First-principles data

When a neutral N atom interacting with a neutral Ge atom in vacuum (lowest-energy electronic solution found, head-on encounter, energy as ECM) is calculated with scalar-relativistic LDA (remark: not checked against measurements), the closest-approach distance at 1000 eV is 0.383 Å and the closest-approach distance at 3000 eV is 0.2389 Å.

We ran scalar-relativistic MP2 on a neutral Kr atom interacting with a neutral Sr atom in vacuum (lowest-energy electronic solution found, head-on encounter, energy as ECM) (remark: not checked against measurements) and found that its closest-approach distance at 1 eV is 2.643 Å, its closest-approach distance at 3 eV is 2.274 Å, its closest-approach distance at 10 eV is 1.900 Å, its closest-approach distance at 30 eV is 1.559 Å, its closest-approach distance at 300 eV is 0.891 Å and its closest-approach distance at 1000 eV is 0.629 Å.

When an isolated pair of neutral Be and V atoms (lowest electronic state found, head-on collision, by centre-of-mass energy) is calculated with scalar-relativistic MP2 (remark: not checked against measurements), the closest-approach distance at 3000 eV is 0.1658 Å.

We ran scalar-relativistic Hartree-Fock on an isolated pair of neutral Sr and Ru atoms (lowest electronic state found, head-on collision, by centre-of-mass energy) (remark: not checked against measurements) and found that its closest-approach distance at 3 eV is 2.083 Å, its closest-approach distance at 10 eV is 1.687 Å, its closest-approach distance at 30 eV is 1.413 Å, its closest-approach distance at 100 eV is 1.141 Å, its closest-approach distance at 300 eV is 0.910 Å and its closest-approach distance at 1000 eV is 0.662 Å.

When a neutral N atom interacting with a neutral Xe atom in vacuum (lowest-energy electronic solution found, head-on encounter, energy as ECM) is calculated with scalar-relativistic CCSD(T) (remark: not checked against measurements), the closest-approach distance at 1000 eV is 0.4606 Å and the closest-approach distance at 3000 eV is 0.2941 Å.

When a neutral Cu atom interacting with a neutral Ge atom in vacuum (lowest-energy electronic solution found, head-on encounter, energy as ECM) is calculated with scalar-relativistic LDA (remark: not checked against measurements), the closest-approach distance at 1 eV is 1.639 Å, the closest-approach distance at 3 eV is 1.566 Å, the closest-approach distance at 10 eV is 1.417 Å, the closest-approach distance at 30 eV is 1.222 Å, the closest-approach distance at 100 eV is 0.991 Å and the closest-approach distance at 300 eV is 0.783 Å.

We ran scalar-relativistic r2SCAN on a neutral Se atom interacting with a neutral Mo atom in vacuum (lowest-energy electronic solution found, head-on encounter, energy as ECM) (remark: not checked against measurements) and found that its closest-approach distance at 1000 eV is 0.626 Å and its closest-approach distance at 3000 eV is 0.4515 Å.

When a neutral Ag atom interacting with a neutral Sb atom in vacuum (lowest-energy electronic solution found, head-on encounter, energy as ECM) is calculated with scalar-relativistic Hartree-Fock (remark: not checked against measurements), the closest-approach distance at 1 eV is 2.217 Å, the closest-approach distance at 3 eV is 2.038 Å, the closest-approach distance at 10 eV is 1.778 Å, the closest-approach distance at 30 eV is 1.519 Å, the closest-approach distance at 100 eV is 1.238 Å and the closest-approach distance at 300 eV is 0.983 Å.

We ran scalar-relativistic PBE0 on a neutral As atom interacting with a neutral In atom in vacuum (lowest-energy electronic solution found, head-on encounter, energy as ECM) (remark: not checked against measurements) and found that its closest-approach distance at 1 eV is 1.973 Å, its closest-approach distance at 3 eV is 1.842 Å, its closest-approach distance at 10 eV is 1.629 Å, its closest-approach distance at 30 eV is 1.392 Å, its closest-approach distance at 100 eV is 1.123 Å and its closest-approach distance at 300 eV is 0.895 Å.

When a neutral N atom interacting with a neutral Sr atom in vacuum (lowest-energy electronic solution found, head-on encounter, energy as ECM) is calculated with scalar-relativistic r2SCAN (remark: not checked against measurements), the closest-approach distance at 1 eV is 1.542 Å, the closest-approach distance at 3 eV is 1.444 Å, the closest-approach distance at 10 eV is 1.262 Å, the closest-approach distance at 30 eV is 1.062 Å, the closest-approach distance at 100 eV is 0.836 Å and the closest-approach distance at 300 eV is 0.624 Å.

When a neutral Ar atom interacting with a neutral In atom in vacuum (lowest-energy electronic solution found, head-on encounter, energy as ECM) is calculated with scalar-relativistic Hartree-Fock (remark: not checked against measurements), the closest-approach distance at 1 eV is 2.523 Å, the closest-approach distance at 3 eV is 2.134 Å, the closest-approach distance at 10 eV is 1.754 Å, the closest-approach distance at 30 eV is 1.437 Å, the closest-approach distance at 100 eV is 1.098 Å and the closest-approach distance at 300 eV is 0.827 Å.

When a neutral Co atom interacting with a neutral Xe atom in vacuum (lowest-energy electronic solution found, head-on encounter, energy as ECM) is calculated with scalar-relativistic r2SCAN (remark: not checked against measurements), the closest-approach distance at 300 eV is 0.868 Å, the closest-approach distance at 1000 eV is 0.627 Å and the closest-approach distance at 3000 eV is 0.4509 Å.

We ran scalar-relativistic CCSD(T) on a neutral Cu atom interacting with a neutral La atom in vacuum (lowest-energy electronic solution found, head-on encounter, energy as ECM) (remark: not checked against measurements; less sure, as one determinant describes the pair poorly) and found that its closest-approach distance at 1 eV is 1.946 Å, its closest-approach distance at 3 eV is 1.804 Å, its closest-approach distance at 10 eV is 1.586 Å and its closest-approach distance at 30 eV is 1.355 Å.

We ran scalar-relativistic Hartree-Fock on a neutral P atom interacting with a neutral Ge atom in vacuum (lowest-energy electronic solution found, head-on encounter, energy as ECM) (remark: not checked against measurements) and found that its closest-approach distance at 1 eV is 1.763 Å, its closest-approach distance at 3 eV is 1.648 Å, its closest-approach distance at 10 eV is 1.458 Å, its closest-approach distance at 30 eV is 1.227 Å, its closest-approach distance at 100 eV is 0.934 Å and its closest-approach distance at 300 eV is 0.704 Å.

We ran scalar-relativistic CCSD(T) on a neutral Ti atom interacting with a neutral Kr atom in vacuum (lowest-energy electronic solution found, head-on encounter, energy as ECM) (remark: not checked against measurements) and found that its closest-approach distance at 1000 eV is 0.554 Å.

We ran scalar-relativistic CCSD(T) on a neutral Cr atom interacting with a neutral Pd atom in vacuum (lowest-energy electronic solution found, head-on encounter, energy as ECM) (remark: not checked against measurements) and found that its closest-approach distance at 30 eV is 1.276 Å, its closest-approach distance at 100 eV is 1.029 Å, its closest-approach distance at 300 eV is 0.809 Å, its closest-approach distance at 1000 eV is 0.600 Å and its closest-approach distance at 3000 eV is 0.4187 Å.

When a neutral Ag atom interacting with a neutral Hg atom in vacuum (lowest-energy electronic solution found, head-on encounter, energy as ECM) is calculated with scalar-relativistic PBE0 (remark: not checked against measurements), the closest-approach distance at 1 eV is 2.226 Å, the closest-approach distance at 3 eV is 2.046 Å, the closest-approach distance at 10 eV is 1.803 Å, the closest-approach distance at 30 eV is 1.557 Å, the closest-approach distance at 100 eV is 1.269 Å and the closest-approach distance at 300 eV is 1.008 Å.

When an isolated pair of neutral Cd and Sb atoms (lowest electronic state found, head-on collision, by centre-of-mass energy) is calculated with scalar-relativistic Hartree-Fock (remark: not checked against measurements), the closest-approach distance at 1000 eV is 0.727 Å and the closest-approach distance at 3000 eV is 0.525 Å.

When a neutral Ne atom interacting with a neutral Mg atom in vacuum (lowest-energy electronic solution found, head-on encounter, energy as ECM) is calculated with scalar-relativistic ωB97M-V (remark: not checked against measurements), the closest-approach distance at 1000 eV is 0.3266 Å and the closest-approach distance at 3000 eV is 0.1946 Å.

When a neutral Tc atom interacting with a neutral Ag atom in vacuum (lowest-energy electronic solution found, head-on encounter, energy as ECM) is calculated with scalar-relativistic MP2 (remark: not checked against measurements), the closest-approach distance at 1 eV is 2.045 Å, the closest-approach distance at 3 eV is 1.916 Å, the closest-approach distance at 100 eV is 1.157 Å, the closest-approach distance at 300 eV is 0.922 Å and the closest-approach distance at 1000 eV is 0.695 Å.

When a neutral Rh atom interacting with a neutral In atom in vacuum (lowest-energy electronic solution found, head-on encounter, energy as ECM) is calculated with scalar-relativistic PBE0 (remark: not checked against measurements), the closest-approach distance at 1000 eV is 0.704 Å and the closest-approach distance at 3000 eV is 0.508 Å.

When a neutral Xe atom interacting with a neutral Os atom in vacuum (lowest-energy electronic solution found, head-on encounter, energy as ECM) is calculated with scalar-relativistic ωB97M-V (remark: not checked against measurements), the closest-approach distance at 300 eV is 1.022 Å, the closest-approach distance at 1000 eV is 0.764 Å and the closest-approach distance at 3000 eV is 0.562 Å.

When an isolated pair of neutral Sc and Rh atoms (lowest electronic state found, head-on collision, by centre-of-mass energy) is calculated with scalar-relativistic MP2 (remark: not checked against measurements; far from CCSD(T), as second order isn't enough), the closest-approach distance at 1 eV is 1.475 Å, the closest-approach distance at 3 eV is 1.441 Å, the closest-approach distance at 10 eV is 1.355 Å and the closest-approach distance at 30 eV is 1.215 Å.

When a neutral Pb atom interacting with a neutral Bi atom in vacuum (lowest-energy electronic solution found, head-on encounter, energy as ECM) is calculated with scalar-relativistic CCSD(T) (remark: not checked against measurements; lacks spin-orbit coupling, which matters here), the closest-approach distance at 1 eV is 2.170 Å, the closest-approach distance at 3 eV is 2.065 Å, the closest-approach distance at 10 eV is 1.867 Å, the closest-approach distance at 30 eV is 1.630 Å and the closest-approach distance at 100 eV is 1.348 Å.

When a neutral Na atom interacting with a neutral Ti atom in vacuum (lowest-energy electronic solution found, head-on encounter, energy as ECM) is calculated with scalar-relativistic PBE0 (remark: not checked against measurements), the closest-approach distance at 1 eV is 2.033 Å, the closest-approach distance at 3 eV is 1.752 Å, the closest-approach distance at 10 eV is 1.431 Å, the closest-approach distance at 30 eV is 1.166 Å, the closest-approach distance at 100 eV is 0.860 Å and the closest-approach distance at 300 eV is 0.607 Å.

When a neutral Be atom interacting with a neutral La atom in vacuum (lowest-energy electronic solution found, head-on encounter, energy as ECM) is calculated with scalar-relativistic ωB97M-V (remark: not checked against measurements), the closest-approach distance at 1 eV is 1.969 Å, the closest-approach distance at 3 eV is 1.752 Å, the closest-approach distance at 10 eV is 1.408 Å, the closest-approach distance at 30 eV is 1.141 Å, the closest-approach distance at 100 eV is 0.838 Å and the closest-approach distance at 300 eV is 0.598 Å.

We ran scalar-relativistic CCSD(T) on a neutral Mo atom interacting with a neutral Hf atom in vacuum (lowest-energy electronic solution found, head-on encounter, energy as ECM) (remark: not checked against measurements; lacks spin-orbit coupling, which matters here) and found that its closest-approach distance at 10 eV is 1.546 Å and its closest-approach distance at 30 eV is 1.371 Å.

When a neutral Mn atom interacting with a neutral W atom in vacuum (lowest-energy electronic solution found, head-on encounter, energy as ECM) is calculated with scalar-relativistic MP2 (remark: not checked against measurements; lacks spin-orbit coupling, which matters here), the closest-approach distance at 100 eV is 1.027 Å.

When a neutral P atom interacting with a neutral Mo atom in vacuum (lowest-energy electronic solution found, head-on encounter, energy as ECM) is calculated with scalar-relativistic MP2 (remark: not checked against measurements), the closest-approach distance at 3000 eV is 0.3584 Å.

We ran scalar-relativistic Hartree-Fock on a neutral Ni atom interacting with a neutral Ba atom in vacuum (lowest-energy electronic solution found, head-on encounter, energy as ECM) (remark: not checked against measurements) and found that its closest-approach distance at 10 eV is 1.691 Å, its closest-approach distance at 30 eV is 1.373 Å, its closest-approach distance at 100 eV is 1.094 Å, its closest-approach distance at 300 eV is 0.870 Å, its closest-approach distance at 1000 eV is 0.637 Å and its closest-approach distance at 3000 eV is 0.456 Å.

We ran scalar-relativistic CCSD(T) on an isolated pair of neutral Ne and Kr atoms (lowest electronic state found, head-on collision, by centre-of-mass energy) (remark: the same calculation in r2SCAN missed its lab check on noble gases' repulsion below 80 eV) and found that its closest-approach distance at 1000 eV is 0.4516 Å and its closest-approach distance at 3000 eV is 0.2956 Å.

We ran scalar-relativistic ωB97M-V on a neutral Ti atom interacting with a neutral Sn atom in vacuum (lowest-energy electronic solution found, head-on encounter, energy as ECM) (remark: not checked against measurements) and found that its closest-approach distance at 1000 eV is 0.607 Å and its closest-approach distance at 3000 eV is 0.4203 Å.